Calculated properties

La3V2N6 (space group I4/mmm)
functional: DFT-r2SCAN
formation energy from the elements: -1.54 eV per atom

OsSi15C16 (space group Cm)
functional: DFT-r2SCAN
formation energy from the elements: -0.15 eV per atom